Simulation summary

Compound  Symmetry  Case  Theory  Remark  Result
fluorinated α-Al2O3(0001), with 15.3 bridging F per nm²  -  recoil ejection of F from the surface, outermost F atom with 2 F-Al bonds to the surface, 9.357 eV recoil along the outward surface normal, 1.37 nm² cell, 0 K, single trajectory  r2SCAN molecular dynamics  -  gain in potential energy (at 5.65 fs) 1.27 eV; gain in potential energy (at 11.98 fs) 3.26 eV; gain in potential energy (at 18.1 fs) 4.66 eV; gain in potential energy (at 26.81 fs) 6.01 eV; gain in potential energy (at 37.33 fs) 6.93 eV; gain in potential energy (at 49.78 fs) 7.47 eV
Ru(0001) (bare) versus SiOCH, represented by methylated amorphous SiO2 with 2.8 Si–CH3 and 1.4 OH per nm²  -  initial uptake of bis(ethylcyclopentadienyl)ruthenium after the inhibitor trimethylamine (100 Pa; a full layer wherever it stays), precursor partial pressure 10 Pa  transition-state theory on r2SCAN+rVV10 (no better than guessing on published processes)  this method missed its lab check on sticking probabilities; first steps on ideal surfaces, not a film's selectivity; one patch of a glass that a learned potential made; the limits are for a further step that takes 1 s or no time; the slab may have a lower form; this approach missed its lab check on selectivity; uptake on Ru(0001) is rough; uptake on SiOCH may be too high  lower limit of log10 of the uptake rate on Ru(0001) over that on SiOCH (150 °C) 11.0; upper limit of log10 of the uptake rate on Ru(0001) over that on SiOCH (150 °C) 14.9
defect complex of an oxygen vacancy and an added sulfur atom near the a-Al2O3/a-InGa3Zn2O8 heterointerface  -  z = 0.3 Å into amorphous InGa3Zn2O8, with z = 0 at interface 1  HISS  one site in one model; includes a wider rearrangement of the stack; a lower structure may be missing; an unsure charge correction; not checked against measurements  passivation reaction energy (negative if exothermic) exchanging atoms with orthorhombic S8 (Fermi level at mid-gap of amorphous InGa3Zn2O8) 0.00 eV; passivation reaction energy (negative if exothermic) from H2S, releasing H2 (Fermi level at mid-gap of amorphous InGa3Zn2O8) 0.50 eV
titanium carbide  Fm-3m, cubic  randomly located carbon vacancy defects (V_C), C-site fraction 24%, overall site fraction 12.0/100  PBEsol  -  root-mean-square displacement of the atoms from their lattice sites 0.07 Å; largest principal strain against the perfect crystal at equal volume (in any cell, uncertain by up to 2 points) 0.2 %
isolated Ir adatom on Rh(111) at an A step (square microfacet)  -  -  transition-state theory on r2SCAN+rVV10 with PBEsol's prefactor  this method missed its lab check on barriers; the adatom is metastable, as it's lower once it enters or rearranges the surface; the slab's magnetism may be an artefact; the prefactor is assumed, and may be tenfold off  rate per path of descending the step by exchange (25 °C) 4.5e+09 s⁻¹; rate per path of descending the step by exchange (100 °C) 1.6e+10 s⁻¹; rate per path of descending the step by exchange (250 °C) 6.5e+10 s⁻¹
Ru located at the Σ7 (321)[-111] symmetrical tilt grain boundary in body-centred cubic Mo  -  one impurity atom per 0.93 nm²  r2SCAN  this method missed its lab check  segregation energy from a substitutional site in bulk Mo (negative if bound) (most stable site) -0.98 eV
Al(CH3CH(CH2)CH3)2Cp adsorbed on Al-terminated γ-TiAl(110)  -  -  detailed balance with unit sticking on optB88-vdW//rev-vdW-DF2  the same calculation in rev-vdW-DF2 missed its lab check on binding energies; some starts fell apart, so it may be short-lived  log10 of the desorption rate constant in s⁻¹ (200 °C) 10.1; log10 of the desorption rate constant in s⁻¹ (300 °C) 11.7; log10 of the desorption rate constant in s⁻¹ (400 °C) 12.8
α-quartz silica  -  interstitial K diffusion, path: the lowest for long-range travel along one line, charge +1  PBEsol  not checked against measurements  migration barrier 0.05 eV